Simulation summary

r2SCAN+rVV10 gives monolayer ZrS2 on Re(10-10) (remark: the sheet didn't stay whole) an unrelaxed work of separation W$_{sep}$ of 2.906 J m-2, an interlayer distance of 1.604 Å, a contact work function of 4.827 eV and a shift of the vacuum level caused by the 2D overlayer of 0.409 eV.

r2SCAN+rVV10 predicts that the NiAl(110)–single-layer Bi$_2$Te$_3$ interface (remark: the sheet didn't stay whole) has an unrelaxed work of separation W$_{sep}$ of 1.387 J m-2, an interlayer distance of 2.339 Å, a contact work function of 4.902 eV and a shift of the vacuum level caused by the 2D overlayer of -0.430 eV.

r2SCAN+rVV10 gives the TiN(110)–single-layer α-In$_2$Se$_3$ (octahedral In down) interface (remark: the sheet didn't stay whole) an unrelaxed work of separation W$_{sep}$ of 3.008 J m-2, an interlayer distance of 2.39 Å, a contact work function of 3.062 eV and a shift of the vacuum level caused by the 2D overlayer of 1.499 eV.

r2SCAN+rVV10 gives the TaN(100)–single-layer ZrSe$_2$ interface an unrelaxed work of separation W$_{sep}$ of 1.644 J m-2, an interlayer distance of 2.661 Å, a contact work function of 3.151 eV and a shift of the vacuum level caused by the 2D overlayer of 1.836 eV.

r2SCAN+rVV10 predicts that monolayer WSSe (S side down) on VN(100) has an unrelaxed work of separation W$_{sep}$ of 0.624 J m-2, an interlayer distance of 2.858 Å, a contact work function of 3.778 eV and a shift of the vacuum level caused by the 2D overlayer of -0.153 eV.

r2SCAN+rVV10 gives monolayer MoTe2 on Au(110) an unrelaxed work of separation W$_{sep}$ of 0.895 J m-2, an interlayer distance of 2.611 Å, a contact work function of 5.004 eV and a shift of the vacuum level caused by the 2D overlayer of -0.777 eV.

r2SCAN+rVV10 gives the Zr(0001)–single-layer MoSSe (Se side down) interface an unrelaxed work of separation W$_{sep}$ of 2.265 J m-2, an interlayer distance of 2.044 Å, a contact work function of 4.371 eV and a shift of the vacuum level caused by the 2D overlayer of 0.626 eV.

r2SCAN+rVV10 gives the Pt(100)–single-layer PdS$_2$ interface an unrelaxed work of separation W$_{sep}$ of 1.889 J m-2, an interlayer distance of 2.228 Å, a contact work function of 5.842 eV and a shift of the vacuum level caused by the 2D overlayer of -1.076 eV.

r2SCAN+rVV10 predicts that the RhTe$_2$–single-layer WSSe (S side down) interface has an unrelaxed work of separation W$_{sep}$ of 0.304 J m-2, an interlayer distance of 3.362 Å, a contact work function of 5.195 eV and a shift of the vacuum level caused by the 2D overlayer of -0.985 eV.

r2SCAN+rVV10 predicts that the Sn(101)–single-layer Bi$_2$Se$_3$ interface has an unrelaxed work of separation W$_{sep}$ of 0.413 J m-2, an interlayer distance of 2.895 Å, a contact work function of 4.264 eV and a shift of the vacuum level caused by the 2D overlayer of 0.390 eV.

r2SCAN+rVV10 predicts that the Sn(101)–single-layer InSe interface has an unrelaxed work of separation W$_{sep}$ of 0.329 J m-2, an interlayer distance of 2.981 Å, a contact work function of 4.335 eV and a shift of the vacuum level caused by the 2D overlayer of 0.133 eV.

r2SCAN+rVV10 predicts that the ZrN(100)–single-layer GaSe interface (remark: the sheet didn't stay whole) has an unrelaxed work of separation W$_{sep}$ of 1.222 J m-2, an interlayer distance of 2.894 Å, a contact work function of 2.200 eV and a shift of the vacuum level caused by the 2D overlayer of 1.662 eV.